## Nb5B2As (Fmmm), neutral boron self-interstitial (B_i), pure-element reservoirs, 32-atom supercell
DFT-PBEsol results
E_form: 2.29 eV

## Sc6Se2TeS3 (C2)
DFT-HSE06 results
calculated VBM–CBM gap: 0.00 eV

## MnHfF6 (Fm-3m), Nb substituting for Hf, 1 in 4
DFT-PBEsol results
net spin magnetic moment per cell: 21 μB
maximum atom-resolved spin moment: 4.364 μB

## YAgSe2 (P212121), (001)-oriented surface, 20.4-Å-thick slab
DFT-HSE06 results
surface energy per unit area: 0.45 J m-2

## MgCd3Zn2O6 (Pm), copper dopant on a zinc site (CuZn) (site 1 of 2), 1 of 4 replaced
DFT-HSE06 results
calculated maximum gap around the Fermi energy: 1.643 eV
calculated gap between the highest occupied and lowest unoccupied levels: 1.643 eV
net spin magnetic moment per cell: 1 μB
maximum atom-resolved spin moment: 0.748 μB

## Rh3P2 (C222), S substituting for P, 1 in 12
PET-MAD-S 1.6 (machine-learned potential) results
substitution energy: 0.95 eV

## ScHfP2 (I41/amd), (110)-oriented surface, 9.2-Å-thick slab
DFT-PBEsol results
workfunction: 3.91 eV

## Pt3Au2 (P-3m1)
DFT-r2SCAN results
unit-cell parameter a: 2.796 angstrom
lattice parameter c: 11.92 angstrom

## Zr2WCrMo2 (C2/m)
DFT-PBEsol results
cell volume per atom: 17.1 Å³/atom

## MgLaPd2Zn (I-4m2)
DFT-r2SCAN results
density of states within about 0.2 eV of the Fermi energy: 0.467 states/eV per atom

## Ti2VGe6 (C222), (001)-oriented surface, 20.0-Å-thick slab
DFT-PBEsol results
surface energy per unit area: 1.71 J m-2

## Cs6BiSbTe6 (R3m)
r²SCAN+rVV10 results
calculated VBM–CBM gap: 1.35 eV